DFT results

compound	space group	system	method	remark	specific surface energy [J m-2]
hexagonal LiNiAl2	No. 194	(10-11) surface plane, spin polarization neglected	r²SCAN	-	1.30
K2PdTe2	Immm	(010) surface	r2SCAN+rVV10	-	0.47
cubic Hf3Cu4Sn4	No. 215	(100) surface plane	r²SCAN	-	1.37
monoclinic Ta5AlC6	No. 12	(10-1) surface plane	r²SCAN	-	1.75
orthorhombic ZnGa2SnN4	No. 31	(110) surface plane	r2SCAN+rVV10	-	1.77
MgSi4C3N2	I-4m2	(101) surface	r2SCAN+rVV10	may be polar	3.10
monoclinic Sr2HfTaO6	No. 14	(010) surface plane	r²SCAN	-	1.29
cubic Ag3VTe4	No. 215	(100) surface plane	r²SCAN	-	0.28
cubic Mn6Ti8O25	No. 221	(100) surface plane	r2SCAN+rVV10	-	1.21
WPt3	C2/m	(100) surface	r²SCAN	-	2.51
orthorhombic CoB	No. 62	(210) surface plane, spin polarization neglected	r²SCAN	-	2.43
rhombohedral Mn3CoSi4	No. 146	(0001) surface plane	r²SCAN	-	1.98
HfAu	Cmcm	(111) surface	r²SCAN	-	1.52
monoclinic Li2H4TeO6	No. 15	(010) surface plane	r2SCAN+rVV10	-	0.54
tetragonal Pr3RhTe4	No. 122	(211) surface plane	r2SCAN+rVV10	-	0.88
MgZn7O8	P3m1	(21-30) surface	r²SCAN	-	1.22